{"compound": "MoRe3B4", "space_group": "P-3m1", "method": "r2SCAN meta-GGA", "absorption length at 30.4 nm (TDDFT) [nm]": 26.1, "absorption length at 58.4 nm (TDDFT) [nm]": 4.9, "reflectance at a wavelength of 30.4 nm from time-dependent density functional theory [%]": 0.50, "reflectance at a wavelength of 58.4 nm from time-dependent density functional theory [%]": 48.6}
{"compound": "Ga8Ge2O15", "space_group": "C2/m", "system": "wavelength: 633, thickness: 10", "method": "r2SCAN meta-GGA", "variation of reflectance R with polarisation at 633 nm [points]": 15, "spectrally averaged (400–700 nm) volume-normalised absorption of a small nanosphere in water [μm² per μm³]": 7.8, "spectrally averaged (700–1350 nm) volume-normalised absorption of a small nanosphere in water [μm² per μm³]": 21.0, "imaginary part of the interband dielectric function averaged over 800–2500 nm": 1.9}
{"compound": "Tm3Os", "space_group": "Pnma", "method": "isotropic Eliashberg theory in r2SCAN", "isotropic Eliashberg T_c (r2SCAN) [K]": 0.2}
{"compound": "Cu3Ge18O32", "space_group": "Pm", "system": "wavelength: 555, thickness: 200", "method": "r2SCAN meta-GGA", "minimum plasma frequency over polarization directions [eV]": 0.22, "intermediate principal plasma energy normalized to the largest": 0.61, "reflectivity R(λ = 555 nm) [%]": 16, "plasmonic figure of merit −ε′/ε″ at 555 nm": 0.00, "L*": 47, "a* (redness/greenness)": 7}
{"compound": "CsXeF5", "space_group": "Pnma", "system": "(001) surface plane", "method": "r2SCAN+rVV10", "surface energy γ [J m-2]": 0.24}
{"compound": "OF", "space_group": "C2", "system": "(40-1) surface plane", "method": "r2SCAN+rVV10", "surface energy γ [J m-2]": 0.06}
{"compound": "BaLaGaO4", "space_group": "P2_12_12_1", "system": "(011) surface plane", "method": "r2SCAN meta-GGA", "surface energy γ [J m-2]": 1.09}
{"compound": "YSnI", "space_group": "P4/nmm", "method": "r2SCAN meta-GGA", "energy width of the hyperbolic regime [eV]": 0.80, "CIELAB chroma": 7, "L*": 66, "a* (redness/greenness)": -5, "CIELAB b*": -5, "minimum plasma frequency over polarization directions [eV]": 0.59}